Calculated properties

[r²SCAN] Ba4MnGa2S6F4 (Cmce): average second-order on-site IFC of Ba atoms = 92 N/m, average second-order on-site IFC of Mn atoms = 56 N/m, average second-order on-site IFC of Ga atoms = 192 N/m, average second-order on-site IFC of S atoms = 116 N/m, average second-order on-site IFC of F atoms = 57 N/m
[r²SCAN] Ba2LuBiO6 (R-3): average second-order on-site IFC of Ba atoms = 88 N/m, average second-order on-site IFC of Lu atoms = 255 N/m, average second-order on-site IFC of Bi atoms = 490 N/m, average second-order on-site IFC of O atoms = 147 N/m